First-principles data

Calculations on PtInF6 [C2/m, no. 12] with r2SCAN+rVV10 yield an abs(m_spin) on Pt (SOC) of 0.53 μB and a net spin magnetic moment including spin–orbit interaction of 0.96 μB per formula unit.

With r2SCAN shifted to the HSE06 gap, we obtain for TlSrGaF6 [P312, no. 149] a n∞ of 1.51, a high-frequency relative permittivity of 2.30, a n at 589 nm of 1.53, a long-wavelength refractive-index anisotropy of 0.014, a refractive-index anisotropy at 589 nm of 0.015 and an Abbe value of 46.

Calculations on Ca3P4O13 [C2/c, no. 15] with r2SCAN meta-GGA yield an avg. Bader vol. (Ca) of 12.3 Å³, an avg. Bader vol. (P) of 2.8 Å³ and an avg. Bader vol. (O) of 15.4 Å³.

Calculations on Sr5Pd2Zn5 [C2/m, no. 12] with r2SCAN meta-GGA yield a real relative permittivity (n² − k²) at 633 nm of -9.3 and an Im(ε) at 633 nm of 10.

With r2SCAN meta-GGA, we obtain for Y4N3S [P6_3/mmc, no. 194] an yttrium 4d occupation number per atom of 1.6, an occupied Y 4d band centre relative to EF of -3.76 eV, a nitrogen 2p occupation number per atom of 4.2, an occupied N 2p band centre relative to EF of -3.74 eV, a sulfur 3p occupation number per atom of 4.7 and an occupied S 3p band centre relative to EF of -4.86 eV.

Calculations on La2RhAl [Amm2, no. 38] with r2SCAN meta-GGA yield a compression modulus of 56 GPa.

Calculations on Ba3MnPuS6 [R-3c, no. 167] with r2SCAN+rVV10 yield a Ba 5d projected DOS at the Fermi level (states/eV per Ba atom) of 0.027, a Mn 3d projected DOS at the Fermi level (states/eV per Mn atom) of 0.18, a Pu 6d projected DOS at the Fermi level (states/eV per Pu atom) of 0.009, a Pu 5f projected DOS at the Fermi level (states/eV per Pu atom) of 3.35 and a S 3p projected DOS at the Fermi level (states/eV per S atom) of 0.096.

With HSE06 hybrid DFT, we obtain for C16H12BF4FeNO2 [P-1, no. 2] a calculated lowest direct bandgap of 3.79 eV and a calculated band gap in the presence of spin-orbit coupling of 3.76 eV.